Calculated properties

Cu3Au-type Pd₃Sn (+0.75% biaxial strain in the (111) plane) was studied in DFT (PBEsol), where its lowest zone-center optical phonon frequency (negative if imaginary) equals 110.2 cm⁻¹.